DFT results

At the GGA-PBE level, tetragonal Ba$_{2}$NbZrO$_{6}$ (barium niobium zirconium oxide) [P4/mmm] shows a density of states within about 0.2 eV of the Fermi energy of 0.220 states/eV per atom.
According to PBEsol+D3(BJ), portlandite (CaH$_{2}$O$_{2}$) (+1.5% biaxial strain in the (0001) plane) has an average high-frequency dielectric constant of 2.761, a directionally averaged long-wavelength refractive index of 1.661 and an optical anisotropy Δn (n$_{e}$ − n$_{o}$) of -0.081. In the lab, unstrained CaH2O2 (P-3m1) shows a refractive index of 1.574 (at 589 nm). In the lab, unstrained CaH2O2 (portlandite, P-3m1) shows a size of the birefringence of 0.029 (optically negative).
At the HSEsol level, PtPdSe4 [P21/c] (+2% uniaxial strain along [001], other dimensions held) shows a calculated band-gap energy of 0.7 eV.
According to GGA-PBEsol, orthorhombic Mg$_{3}$PSb [Pmm2] has a calculated band-gap energy of 0.2 eV.
According to TPSS, monoclinic ordered Sc$_{0.625}$Al$_{0.375}$N [P2/m] has a calculated band-gap energy of 0.5 eV.
According to GGA-PBEsol, HfZr3TiN5 [Cm] has a shortest N–neighbor distance in the first coordination shell of 2.165 Å and a maximum distance from N to its first-shell neighbors of 2.330 Å.
At the DFT-LDA level, cubic caesium sulfide [Fm$\bar{3}$m] shows a bulk modulus of 21 GPa. In the lab, Cs2S (Pnma) shows a bulk modulus of 6.7 GPa.
At the PET-MAD-S 1.6 (machine-learned potential) level, TiMoRu3Co3 [P4mm] (at 6 GPa) shows a volume per atom of 12 Å^3/atom.
At the SevenNet-0 (machine-learned potential) level, trigonal Mg$_{2}$Cd$_{3}$Zn$_{3}$O$_{8}$ (magnesium cadmium zinc oxide) [P3m1] shows a formation energy from the elements of -1.6 eV per atom.
According to BLYP+D3, orthorhombic ordered Mg$_{0.25}$Zn$_{0.75}$O [Pmm2] (-1.5% biaxial strain in the (001) plane) (remark: doubtful) has a hole effective mass (harmonic mean over directions) of 0.627 m0.
At the GGA-PBEsol level, In5GaAs6 [P-4m2] (at 1.5 GPa) shows a volume per atom of 27 Å^3/atom.
According to r2SCAN+rVV10, monoclinic ordered PbS$_{0.9}$Se$_{0.1}$ [C2/m] (+1.5% uniaxial strain along [001]) has a calculated band-gap energy of 0.6 eV.